Computed values

Formula; Symmetry; Method; Result
Hf₂Ru₅B₄; Pbam, No. 55; DFT (r2SCAN); "density of states at the Fermi level with spin-orbit coupling 0.41 per eV per atom; cohesive energy with SOC 6.74 eV/atom"
BaSn₂O₃; C2, No. 5; DFT (r2SCAN); "modulus of elasticity in shear 15.6 GPa; Young's modulus 41.4 GPa; ν 0.33; ρ 5.49 g/cc; bulk modulus of elasticity 39.6 GPa; elastic anisotropy index Aᵁ 0.99"